DFT results

ordered In<sub>0.75</sub>Ga<sub>0.25</sub>Te<sub>0.25</sub>Se<sub>0.75</sub> (#156) was studied in PBE+D3(BJ), where its bulk modulus equals 27 GPa. Within r²SCAN+D3(BJ), neutral Te on the Se site (TeSe) (next to 3 Ti) in ordered Hf<sub>0.5</sub>Ti<sub>0.5</sub>SeTe (#156) (24-atom supercell, elemental reference states) is found to have a formation energy of 0.73 eV. Within PET-OMat-S (machine-learned potential), Ag4Li3Zn (Im-3m) is found to have a shear modulus (Hill average) of 15.62 GPa, a Young's modulus (Hill average) of 42.78 GPa, a highest zone-centre vibration of the computed cell of 343.5 cm⁻¹, an energy of mixing from AgZn and AgLi in the Pm-3m structure of -36.72 meV/atom and a Poisson's ratio (Hill average) of 0.370. Within MACE-MPA-0 (machine-learned potential), a (11-20) slab of PtCoOSe (#160) (6.3 Å slab) is found to have a surface energy of 0.22 J/m2. Within PBEsol, a B substitutional on C (BC) (site 1 of 2) in TaC (#186) (site fraction 1/16) (remark: doubtful: it includes the strain energy of another functional's geometry) is found to have a substitution energy of 1.14 eV. Within PET-OMat-S (machine-learned potential), CdFeO<sub>2</sub> (#98) is found to have a volume of 14.6 Å³/atom. A (11-20) slab of ordered In<sub>0.4</sub>Ga<sub>0.4</sub>Al<sub>0.2</sub>P (#160) (4.0 Å slab) was studied in LDA, where its calculated smallest direct gap equals 2.067 eV. KNa<sub>2</sub>AuO<sub>2</sub> (#58) was studied in HSE06@PBE, where its calculated smallest direct gap equals 3.557 eV. A (111) slab of Cu (8.2 Å slab) was studied in PET-MAD-S 1.6 (machine-learned potential), where its surface energy equals 1.59 J/m2. Experimentally, Cu (Fm-3m) has a mean surface energy of 1.67 J/m². Within PBE, a (010) slab of LiBeBO<sub>3</sub> (#2) (11.9 Å slab) (remark: doubtful: it includes the strain energy of another functional's geometry) is found to have a surface energy of 1.40 J/m2. ordered WSSe<sub>0.75</sub>Te<sub>0.25</sub> (#6) was studied in rev-vdW-DF2, where its formation energy equals -0.69 eV/atom. Within r2SCAN, rock-salt YAs is found to have a density of states within about 0.4 eV of the Fermi level of 0.075 states/eV per atom. Within LDA, a (11-20) slab of Mg<sub>2</sub>Sn<sub>2</sub>As<sub>3</sub> (#160) (6.1 Å slab) is found to have a density of states within about 0.2 eV of the Fermi level of 0.267 states/eV per atom. A (100) slab of FeGa<sub>3</sub> (#136) (15.4 Å slab) was studied in PBEsol (remark: doubtful), where its mean distance to the nearest neighbour equals 2.363 Å, its distance between the film's outermost nuclei equals 13.91 Å and its shortest distance between two atoms equals 2.246 Å. A (010) slab of In<sub>2</sub>GaSb<sub>3</sub> (#44) (6.8 Å slab) was studied in PET-MAD-S 1.6 (machine-learned potential), where its surface energy equals 0.51 J/m2. SiO<sub>2</sub> (#5) was studied in PBEsol, where its lattice constant a equals 6.858 Å, its lattice constant b equals 7.670 Å and its lattice constant c equals 6.772 Å.